alpha-quartz silica, (Hf_{Si}–Zr_{Si}) defect complex, charge +1, spin 1/2, about C1 symmetry, nucleus: Si with 4 O at 1.59 to 1.63 Å, 3.53 Å from the atom with the most spin by HSE06 (remark: the isotropic part lacks core polarization) → isotropic ²⁹Si hyperfine parameter A_iso 2.80 MHz, ²⁹Si anisotropic hyperfine parameter b (with A∥ = a + 2b) -0.38 MHz
diamond cubic Si [Fd-3m], Se on Si's site next to Te on Si's site, charge +1, spin 1/2, about C3v symmetry, nucleus: Si with 4 Si at 2.35 to 2.36 Å, 3.87 Å from the atom with the most spin, mean of 3 alike by DD-PBE0 on HSE06 geometries (remark: probably depends on the cell's size; sensitive to the k-mesh; the isotropic part lacks core polarization) → isotropic ²⁹Si hyperfine parameter A_iso -13.9 MHz, ²⁹Si anisotropic hyperfine parameter b (with A∥ = a + 2b) -0.64 MHz
4H-silicon carbide [P63mc, #186], defect pair of a magnesium atom occupying a silicon lattice site and a vanadium atom occupying a silicon lattice site, 4H polytype, charge -2, spin 1/2, on the quasi-cubic site of Si and the quasi-cubic site of Si, about C1 symmetry, nucleus: Si with 4 C at 1.81 to 1.90 Å, 3.1 Å from the atom with the most spin by DD-PBE0 on HSE06 geometries (remark: the isotropic part lacks core polarization) → isotropic ²⁹Si hyperfine parameter A_iso -28.6 MHz, ²⁹Si anisotropic hyperfine parameter b (with A∥ = a + 2b) -1.75 MHz
zinc-blende SiGe, Ta_{Si}, an ordered alloy, charge -1, spin 1, about Td symmetry, nucleus: Si with 4 Ge at 2.40 Å, 6.8 Å from the atom with the most spin, mean of 12 alike by PBEsol on HSE06 geometries (remark: the isotropic part lacks core polarization) → isotropic ²⁹Si hyperfine parameter A_iso -1.97 MHz, ²⁹Si anisotropic hyperfine parameter b (with A∥ = a + 2b) -0.04 MHz
β-silicon nitride [P63/m, #176], (C_{Si}–Ge_{Si}) defect complex, charge +1, spin 1/2, about C1 symmetry, nucleus: Si with 4 N at 1.73 Å, 1.73 Å from the atom with the most spin by PBEsol on HSE06 geometries (remark: the isotropic part lacks core polarization) → isotropic ²⁹Si hyperfine parameter A_iso 25.0 MHz, ²⁹Si anisotropic hyperfine parameter b (with A∥ = a + 2b) 0.67 MHz
HfSiO4 [I41/amd], Sb on Hf's site, charge 0, spin 1/2, about D2d symmetry, nucleus: Si with 4 O at 1.62 to 1.63 Å, 3.63 Å from the atom with the most spin, mean of 4 alike by r2SCAN on HSE06 geometries (remark: this charge is never the stable one; the isotropic part lacks core polarization) → isotropic ²⁹Si hyperfine parameter A_iso -14.2 MHz, ²⁹Si anisotropic hyperfine parameter b (with A∥ = a + 2b) -1.61 MHz